Simulation summary

According to DFT-PBEsol, AgSc$_4$AlSe$_8$ in P-42m has an average high-frequency dielectric constant of 6.749 and a directionally averaged long-wavelength refractive index of 2.598.
At the DFT-PBEsol level, RbTl2TaO4 in Cm shows an average high-frequency dielectric constant of 4.125 and a directionally averaged long-wavelength refractive index of 2.031.